Simulation summary

Compound, Symmetry, Functional, Result, expt.
NaAsF6, Fm-3m, r²SCAN, number of 4s electrons per arsenic atom in filled states 0.6; band center ε_4s − E_VBM of occupied As states -8.33 eV; number of 4p electrons per arsenic atom in filled states 0.9; band center ε_4p − E_VBM of occupied As states -4.55 eV; number of 2p electrons per fluorine atom in filled states 5.6; band center ε_2p − E_VBM of occupied F states -1.62 eV, -
tetragonal CoRhPt, I4mm, r²SCAN, DOS at EF 0.64 per eV per atom, -
orthorhombic Au11Bi3, Immm, r²SCAN, "absorption cross section per particle volume (C_abs/V) for a small sphere immersed in water, 400 to 700 nm 14 μm²/μm³; absorption cross section per particle volume (C_abs/V) for a small sphere immersed in water, 700 to 1350 nm 3.1 μm²/μm³", -
Rb2KInSb2, Ibam, HSE, calculated direct band gap 1.40 eV; calculated band gap including spin-orbit coupling 1.24 eV; calculated smallest direct gap including spin–orbit coupling (SOC) 1.24 eV, -
orthorhombic GeO, Pmn21, r2SCAN+rVV10, formation enthalpy -1.22 eV/atom, "GeO (phase not stated): formation enthalpy = -62.6 kcal/mol (298.15 K, brown form)"
tetragonal PtSeCl, P42/mmc, r²SCAN, DOS at EF 0.20 per eV per atom, -
hexagonal Ti2RhPtAl2, P-6m2, r²SCAN, color coordinate L* 80; a* value 1; CIELAB yellow-blue coordinate b* 2; CIELAB chroma 2, -
C8H11N5O3, P-1, r2SCAN+rVV10, number of 2p electrons per nitrogen atom in filled states 3.6; band center ε_2p − E_VBM of occupied N states -5.39 eV, -
tetragonal Sc2Mg3Ru, P4/mmm, r²SCAN, interband ε2 at 0.5 eV 51; interband ε2 at 0.75 eV 44; interband ε2 at 1 eV 36; interband ε2 at 1.25 eV 44; interband ε2 at 1.5 eV 33; interband ε2 at 2 eV 20, -
ZrMnC, P-62m, r²SCAN, 11 component of the elastic stiffness tensor in Voigt notation 267 GPa; 12 component of the elastic stiffness tensor in Voigt notation 148 GPa; 13 component of the elastic stiffness tensor in Voigt notation 115 GPa; 33 component of the elastic stiffness tensor in Voigt notation 353 GPa; 44 component of the elastic stiffness tensor in Voigt notation 139 GPa, -
tetragonal La12MgIn3, P4/mmm, r²SCAN, net magnetic moment μ 0.03 Bohr magnetons per atom, -
hexagonal Hf2Ni3Al, P63/mmc, r²SCAN, distance between the nearest nickel and aluminum atoms 2.45 Å; closest Ni–Ni contact distance 2.45 Å; distance between the nearest hafnium and nickel atoms 2.80 Å, -
trigonal Rb3Sb2Br9, P-3m1, r2SCAN+rVV10, hole effective mass mh* in the (001) plane 2.1 mₑ; effective hole mass along the crystallographic c axis 0.39 mₑ, -
rhombohedral Ba2Pd6GeB, R-3m, r²SCAN, shear modulus 22.8 GPa; Young's modulus 63.4 GPa; Poisson ratio (ν) 0.39; density 8.51 g/cm^3; bulk modulus B 97.5 GPa; A^U 0.48, -
monoclinic Ba3CuSb2O9, C2/m, r²SCAN, "hydrostatic pressure coefficient of the energy gap 3.4 meV/GPa; calculated band gap volume deformation potential -0.45 eV; calculated V(∂Eg^dir/∂V) -0.45 eV; volume dependence of the magnetic moment, ∂ln m/∂ln V -0.13; bulk modulus B 134 GPa", -
orthorhombic Sc7PS5, Cmcm, r²SCAN, calculated band gap Eg 0.00 eV, -